| compound | space group | system | functional | remark | result | experiment |
|---|---|---|---|---|---|---|
| CoNiGeSi | Pm | 1 + 1 superlattice | PBE | - | mean Ni–neighbor distance (10 nearest neighbors) 2.554 Å; mean Co–neighbor distance (10 nearest neighbors) 2.526 Å | - |
| GeBrI | - | nanosheet | LDA | doubtful | ionisation energy 6.68 eV | - |
| HfSeS | P3m1 | 1 + 1 superlattice | LDA | - | arithmetic mean of the Voigt and Reuss shear moduli 28.61 GPa; E_VRH 69.25 GPa; VRH Poisson's ratio 0.210 | - |
| monoclinic PtPdTe₂S₂ | #6 | - | r2SCAN | doubtful: it includes the strain energy of another functional's geometry | ΔHf -0.31 eV atom⁻¹ | - |
| orthorhombic SiS2 | Ibam | - | LDA | - | hole effective mass (harmonic mean over directions) 1.443 mₑ | - |
| orthorhombic ordered PtGe₀.₅Si₀.₅ | #26 | - | vdW-DF-cx | doubtful: it includes the strain energy of another functional's geometry | ΔHf -0.56 eV atom⁻¹ | - |
| MoTe₂ (molybdenum ditelluride) | - | nanosheet | rev-vdW-DF2 | - | computed band gap Eg 1.11 eV | - |
| rhombohedral ordered SnS₀.₅Te₀.₅ | #166 | - | PBEsol | - | lattice constant a 4.264 Å; unit cell dimension c 20.66 Å; mass density 6.080 g cm⁻³; ⟨dNN⟩ 2.953 Å; mean Te–neighbor distance (6 nearest neighbors) 3.119 Å | - |
| hexagonal WMoSe₂S₂ | #187 | 2/2 SL | rVV10 | - | volume per atom 19.9 Å^3/atom | - |
| monoclinic Ge₄S₂TeSe | #6 | 1/1 SL | rVV10 | - | ΔHf -0.27 eV atom⁻¹ | - |
| tetragonal Zr₂N | #136 | - | PBEsol | - | volume per atom 15.7 Å^3/atom | - |
| orthorhombic Na₂GeO₃ (sodium germanate) | #36 | - | MACE-MPA-0 (machine-learned potential) | - | ΔHf -1.93 eV atom⁻¹ | - |
| orthorhombic WGeSi | #65 | - | rSCAN | doubtful: it includes the strain energy of another functional's geometry | ΔHf -0.07 eV atom⁻¹ | - |
| PbSe (lead selenide) | - | nanosheet, bilayer, 0° twist, Pb at the hollow site | HSE06 | - | computed min. direct gap 0.744 eV | - |
| monoclinic LaScTa₂O₈ | #8 | - | PBEsol | - | ΔHf -3.20 eV atom⁻¹ | - |
| BiSbSTe₂ | - | nanosheet, bilayer, one layer rotated by 180°, Te directly above Te | r²SCAN+D3(BJ) | doubtful | ionisation energy 6.20 eV | - |
| CsCl-type cesium bromide | #221 | - | AM05 | - | electron effective mass 0.32 mₑ | - |
| WSTe | - | nanosheet, 2L, θ = 180°, S-over-hollow registry | PET-OMAD-S+D3(BJ) (machine-learned potential) | - | bilayer E_bind per unit area 1.024 J m-2 | - |
| orthorhombic Al₃PSbAs | #25 | 1/1 SL | PBEsol | - | polycrystalline shear wave velocity 3.221 km s⁻¹; Debye temperature derived from elastic moduli 370.6 K | - |
| ordered In₀.₅Ga₀.₅S | - | nanosheet, 2L, θ = 180°, S-over-hollow registry | r²SCAN+D4 | doubtful | electron affinity 4.71 eV | - |
| tetragonal In₄AsPSb₂ | #111 | 1/1 SL | PBEsol | - | ΔHf -0.10 eV atom⁻¹ | - |
| triclinic HfSnCl₈ | #2 | 2/2 SL | LDA | doubtful | electron effective mass 1.83 mₑ | - |
| orthorhombic InGaPAs | #25 | 3/3 SL | PET-OMAD-S (machine-learned potential) | - | volume per atom 24.0 Å^3/atom | - |
| marcasite iron disulfide | #58 | - | PBEsol | doubtful | relative permittivity εr (electronic contribution, averaged over directions) 20.18; polarization-averaged long-wavelength refractive index 4.492 | FeS2 (Pa-3): electronic permittivity 21.32 (infrared reflectivity oscillator fit), refractive index 2.6 (at 550 nm) |